Computed values

| Formula | Case | Functional | Remark | Bader charge of the reacting W atom at the transition state [e] | Bader charge of the reacting Hf atom at the transition state [e] | Bader charge of the reacting C atom at the transition state [e] |
|---|---|---|---|---|---|---|
| bare W(110) | reaction Hf(MeCp)2Me(OMe) → Hf(MeCp)2(OMe)* + Me* (Hf(MeCp)2Me(OMe) = methoxo(methyl)bis(methylcyclopentadienyl)hafnium) at a full inhibitor layer of (dimethylamino)trimethylsilane (bound by SiMe3(NMe2) → SiC5H14N* + ½ H2; 2.0 per nm²), 1.48 nm² cell | r2SCAN+rVV10 | an unconfirmed saddle; the inhibitors move aside, over an unknown barrier | 0.09 | 2.17 | -0.48 |